Simulation summary

| Formula | Space group | System | Functional | Remark | Result |
|---|---|---|---|---|---|
| zinc blende AlN | - | (1 1 0) surface plane, film 9.3 angstroms in thickness | r2SCAN | - | mean nearest-neighbor separation 1.840 Å; slab thickness between the outermost nuclei 7.682 Å; shortest interatomic distance d_min 1.779 Å |
| CuPt-ordered In0.5Ga0.5Sb | - | (11-20) surface plane, film 9.1 angstroms in thickness | PBE | - | mean nearest-neighbor separation 2.731 Å; slab thickness between the outermost nuclei 7.750 Å; shortest interatomic distance d_min 2.676 Å |
| Sb2SeTe2 | #6 | (0 1 0) surface plane, film 14.7 angstroms in thickness | PBE | - | mean nearest-neighbor separation 2.833 Å; slab thickness between the outermost nuclei 13.02 Å; shortest interatomic distance d_min 2.587 Å |
| InAlPAs | #156 | (11-20) surface plane, film 6.1 angstroms in thickness | PBEsol | - | mean nearest-neighbor separation 2.428 Å; slab thickness between the outermost nuclei 4.779 Å; shortest interatomic distance d_min 2.330 Å |
| TiWCN | #156 | (11-20) surface plane, film 8.6 angstroms in thickness | LDA | - | mean nearest-neighbor separation 2.060 Å; slab thickness between the outermost nuclei 7.022 Å; shortest interatomic distance d_min 1.927 Å |
| epsilon-FeSi | - | (0 0 1) surface plane, film 8.8 angstroms in thickness | PBEsol | doubtful | mean nearest-neighbor separation 2.272 Å; slab thickness between the outermost nuclei 7.331 Å; shortest interatomic distance d_min 2.247 Å |
| Cd3ZnS2Se2 | #8 | (0 1 0) surface plane, film 6.2 angstroms in thickness | PBEsol | - | mean nearest-neighbor separation 2.421 Å; slab thickness between the outermost nuclei 4.560 Å; shortest interatomic distance d_min 2.244 Å |
| Hg3Zn2CdS3Se3 | #157 | (10-10) surface plane, film 18.5 angstroms in thickness | r2SCAN | - | mean nearest-neighbor separation 2.431 Å; slab thickness between the outermost nuclei 17.03 Å; shortest interatomic distance d_min 2.246 Å |
| CoNiSi4 | #12 | (1 1 0) surface plane, film 10.8 angstroms in thickness | PBEsol | - | mean nearest-neighbor separation 2.275 Å; slab thickness between the outermost nuclei 10.26 Å; shortest interatomic distance d_min 2.226 Å |
| AuGaAl | - | slab model of the (110) surface, thickness ≈ 11 Å, Mg substituted for the outermost Al | PBEsol | - | mean nearest-neighbor separation 2.591 Å; thickness between the outermost atoms 9.334 Å; d_NN between a substituted site and the rest of the film 2.732 Å |
| ordered Hf0.5Ti0.5O2 | #18 | (0 1 0) surface plane, film 5.1 angstroms in thickness | PBEsol | - | mean nearest-neighbor separation 1.858 Å; slab thickness between the outermost nuclei 4.089 Å; shortest interatomic distance d_min 1.793 Å |
| Ir2Pd3 | Immm | (001) surface, 6.8 Å film | PBEsol | - | mean nearest-neighbor separation 2.666 Å; slab thickness between the outermost nuclei 5.292 Å; shortest interatomic distance d_min 2.646 Å |
| B2 CoGa | #221 | (1 1 0) surface plane, film 10.2 angstroms in thickness | PBE | - | mean nearest-neighbor separation 2.465 Å; slab thickness between the outermost nuclei 8.571 Å; shortest interatomic distance d_min 2.413 Å |
| TiCu | #62 | (1 0 0) surface plane, film 10.4 angstroms in thickness | PBE | - | mean nearest-neighbor separation 2.530 Å; slab thickness between the outermost nuclei 9.319 Å; shortest interatomic distance d_min 2.502 Å |
| WGeSi | #65 | (0 1 0) surface plane, film 8.1 angstroms in thickness | PBE | - | mean nearest-neighbor separation 2.569 Å; slab thickness between the outermost nuclei 7.280 Å; shortest interatomic distance d_min 2.439 Å |
| TiPdSi2 | Pmn21 | (100) surface, 7.8 Å film | PBEsol | - | mean nearest-neighbor separation 2.494 Å; slab thickness between the outermost nuclei 6.081 Å; shortest interatomic distance d_min 2.449 Å |